{"compound": "amorphous In-Ga-Zn-O (In:Ga:Zn = 1:3:2)", "system": "Zn atom (bonded to 4 O at 1.88 to 2.05 Å), defect-free, quenched sample 4", "method": "r²SCAN with semicore states", "remark": "such values missed their lab check; a learned potential made the glass", "C_Q(⁶⁷Zn) [MHz]": -20.9}
{"compound": "amorphous indium zinc oxide with an atomic In:Zn ratio of 1:2", "system": "Zn atom (bonded to 4 O; 2.51 Å from the defect) at an O vacancy holding two H (charge +2; as one H on metal and a hydroxyl; the missing O was bonded to 2 In and 2 Zn; nearest metals Zn at 1.9 Å, In at 2.0 Å, In at 2.3 Å, Zn at 3.0 Å and Zn at 3.5 Å)", "method": "HSE06 on r²SCAN geometries", "remark": "such values missed their lab check; a learned potential made the glass", "C_Q(⁶⁷Zn) [MHz]": -23.6}